At the ωB97M-V//r²SCAN+rVV10 with a CCSD(T) cluster correction level, the etch step (*O)SiF3 + HF(g) + HF(g) → *OH + HF(g) + SiF4(g) (HF breaking the last Si-O back bond, with a second HF as the proton's relay; once the site has reacted with 2 HF) on OH-covered amorphous SiO2 (4.1 nm⁻²) (initial Si site coordination: 3 F at 1.57/1.57/1.57 Å + 1 O at 1.59 Å, A_cell = 1.45 nm²) (remark: r2SCAN+rVV10 missed its lab check on barriers; a higher saddle may lie on the way; a lower path may exist; one patch of a glass that a learned potential made; one site of one small amorphous model; the surface is metastable, as it has a lower form) shows an activation barrier (from the adsorbed state) of 1.50 eV, a transition-state energy (relative to the separated reactants) of 0.32 eV, a reverse barrier (from the adsorbed products) of 0.98 eV and an overall barrier (largest rise from any state to a later one, desorption included) of 1.50 eV.

According to HSE06-D3(BJ)//r²SCAN+rVV10, the etch step CH3F(g) → CH3 (on 1 Si) + F (on 1 Si) (CH3F breaking its C-F bond) on p(2×2) asymmetric-dimer reconstruction of bare Si(100) (1.18 nm² surface cell) (remark: not checked against measurements) has an activation barrier (from the adsorbed state) of 0.25 eV, a transition-state energy (relative to the separated reactants) of -0.15 eV, a reverse barrier of 3.45 eV and an overall barrier (largest rise from any state to a later one) of 0.25 eV.